Simulation summary

## cubic MgCd3Te4 (magnesium cadmium telluride) (P-43m, #215), hydrogen interstitial (H_{i})
the study of a defect in HSE06 (with r2SCAN+rVV10's lattice and size correction) results
HSE06 donor ionization energy: 0.70 eV
HSE06 defect acceptor level above the VBM: 1.30 eV
distance of the deepest charge transition level from the closer band edge, calculated with HSE06: 0.70 eV
HSE06 defect formation energy of interstitial hydrogen in the +1 charge state (Fermi level at the VBM, H2 gas reservoir): 0.99 eV

## MgHg3Se4 (P-43m), interstitial H
a hydrogen-like model (on r2SCAN+rVV10's band mass) results
remark: a hydrogen-like estimate
HSE06 donor ionization energy: 0.00 eV
distance of the deepest charge transition level from the closer band edge, calculated with HSE06: 0.00 eV

## TiNb3O6 (R-3)
r2SCAN results
r2SCAN electronic dielectric constant: 9.39

## orthorhombic YSe3 (yttrium selenide) (Cmcm, #63)
r2SCAN+D4 results
ΔEf: -1.36 eV atom⁻¹

## orthorhombic LaSbSe (Pnma, #62)
r2SCAN results
average volume per atom: 28.4 Å³ per atom

## calcite-type GaBO3 (10-14) surface (R-3c, #167)
r2SCAN+rVV10 results
depth of the conduction band minimum below the vacuum level in semilocal DFT: 3.44 eV
semilocal ionisation potential IP = E_vac − EV: 8.50 eV

## tetragonal Ni2N (nickel nitride) (P4/mmm, #123), aluminum interstitial (Al_{i})
r2SCAN results
remark: with one Ni atom pushed out of its site, with the framework broken
Al–host binding energy for a single guest atom: -0.59 eV

## tetragonal Nb2Au3 intermetallic (I4/mmm, #139)
r2SCAN results
average volume per atom: 17.8 Å³ per atom